Calculated properties

* (110) Cu5Sc3 surface (space group P4/mmm): PBEsol work function 3.9 eV
* (301) Mo3NiPt2 surface (space group P21/m), ISPIN = 1: r2SCAN work function 4.7 eV